Calculated properties

We ran DFT (r2SCAN) on Ta5Nb4Rh in P4/mmm and found that its interband part of Im ε(ω) at a photon energy of 3 eV is 16 and its interband part of Im ε(ω) at a photon energy of 5 eV is 18.
We ran DFT (r2SCAN) on K2BiF5 in Pnma and found that its m_e* along a is 0.76 m_0, its c-axis electron effective mass is 1.3 m_0 and its electron effective mass along the b axis is 1.9 m_0.
We ran r2SCAN+rVV10 on C12H8N4NiO2 in P21/c and found that its conduction-band density-of-states effective mass is 5.5 m_0, its effective DOS N_c (T = 300 K) is 3.2e+20 per cm³, its energy separation to the next conduction band of the same spin is 0.00 eV, its valence-band hole effective mass is 5.9 m_0, its m*_DOS,h is 6.7 m_0 and its hole effective density of states (Nv) at room temperature is 4.3e+20 per cm³.
When BaGa4O7 in Pmn21 is calculated with DFT (r2SCAN), the principal component of the electric field gradient at the barium site is 6.42 ×10²¹ V/m², the EFG asymmetry parameter η at the Ba site is 0.14, the magnitude of the Ba quadrupole coupling constant is 36.6 MHz and the highest zero-field quadrupole resonance frequency of the Ba nuclei is 18.4 MHz.
When La4Pt3Te in P63/mmc is calculated with DFT (r2SCAN), the La 5d electron count per atom (filled states) is 2.0, the centroid of the occupied La 5d PDOS (E_F = 0) is -2.96 eV, the La 4f electron count per atom (filled states) is 0.2, the centroid of the occupied La 4f PDOS (E_F = 0) is -2.74 eV, the Pt 5d electron count per atom (filled states) is 8.9 and the centroid of the occupied Pt 5d PDOS (E_F = 0) is -3.63 eV.
When PaCu5 in F-43m is calculated with DFT (r2SCAN), the r2SCAN band gap without spin-orbit coupling is 0.32 eV.
When caesium chromate in Pnma is calculated with DFT (r2SCAN), the m_e* along a is 5.0 m_0, the c-axis electron effective mass is 20 m_0 and the electron effective mass along the b axis is 28 m_0.
We ran DFT (r2SCAN) on HgB12H12 in C2/c and found that its b-axis hole mass m_h,b is 0.74 m_0, its m_h at 2° to [100] is 2.4 m_0 and its m_h* (2° from c*) is 49 m_0.
When CuAl in P4/mmm is calculated with DFT (r2SCAN), the principal component of the electric field gradient at the copper site is 1.46 ×10²¹ V/m², the EFG asymmetry parameter η at the Cu site is 0.00, the magnitude of the Cu quadrupole coupling constant is 7.74 MHz, the highest zero-field quadrupole resonance frequency of the Cu nuclei is 3.87 MHz, the principal component of the electric field gradient at the aluminum site is 0.37 ×10²¹ V/m² and the EFG asymmetry parameter η at the Al site is 0.00.
We ran r2SCAN+U on CuMgAs2O7 in P21/c and found that its computed minimum direct band gap is 2.63 eV.
We ran DFT (r2SCAN) on Ag3ZnAl4 in Pmn21 and found that its mean atomic volume is 16.2 Å^3/atom.
When Mn5Ga2Si in I4/mmm is calculated with DFT (r2SCAN), the d ln μ/d ln V of the magnetic moment μ is 1.12 and the bulk modulus (K) is 126 GPa.
When FeSnWO6 in C2/c is calculated with hybrid DFT (HSE06), the computed minimum direct band gap is 1.91 eV and the computed E_gap with SO coupling is 1.84 eV.
We ran r2SCAN+U+rVV10 on AcFe2I8 in Cm and found that its magnetic moment is 0.00 μ_B/atom.
When C18H16Cl2N2O10 in P-1 is calculated with r2SCAN+rVV10, the ratio of bulk to shear moduli (K/G) is 2.18, the speed of longitudinal sound waves is 3.57 km/s, the transverse elastic wave velocity v_t is 1.90 km/s, the average speed of sound is 2.13 km/s, the Debye temperature is 295 K and the minimum lattice thermal conductivity κ_min is 0.89 W/mK.
When the 119Sn nuclear gamma resonance (NGR) spectrum of Zn2SnCl6 in C2/c is calculated with r2SCAN+rVV10, the Sn isomer shift relative to CaSnO3 or SnO2 is 4.18 mm/s, the quadrupole splitting (QS) at the Sn site is 0.60 mm/s, the principal component of the electric field gradient at the tin site is -6.94 ×10²¹ V/m² and the EFG asymmetry parameter η at the Sn site is 0.54.
We ran DFT (r2SCAN) on YCoSn2 in Cmcm and found that its Y 4d electron count per atom (filled states) is 2.2, its centroid of the occupied Y 4d PDOS (E_F = 0) is -2.63 eV, its Co 3d electron count per atom (filled states) is 8.0, its centroid of the occupied Co 3d PDOS (E_F = 0) is -1.72 eV, its Sn 5s electron count per atom (filled states) is 1.4 and its centroid of the occupied Sn 5s PDOS (E_F = 0) is -7.96 eV.
We ran r2SCAN+U on Mn13Fe3O32 in C2/m and found that its E_form is -1.64 eV atom⁻¹.
When KLiMgS2 in C2/m is calculated with DFT (r2SCAN), the electron effective mass along the b axis is 0.36 m_0, the m_e* (12° from [001]) is 0.38 m_0 and the electron mass in a direction 12° away from the perpendicular to the b–c plane is 0.49 m_0.
We ran DFT (r2SCAN) on tetra-auricupride (CuAu) and found that its average interband ε₂ between 800 and 2500 nm is 6.4.
We ran r2SCAN+rVV10 on Rb3CrNp2S6 in C2/m and found that its E(VB) − E(VB−1) in the spin channel of the valence-band maximum is 0.07 eV.
We ran DFT (r2SCAN) on LiTaSiO5 in P21/c and found that its electron effective mass is 1.40 m_0.
We ran DFT (r2SCAN) on K4Pu3ZrO12 in Im-3m and found that its E(VB) − E(VB−1) in the spin channel of the valence-band maximum is 0.26 eV.
When Ti2Mo6Al in C2/m is calculated with DFT (r2SCAN), the ε_1 at 633 nm is 0.41 and the imaginary part of the dielectric function at 633 nm is 32.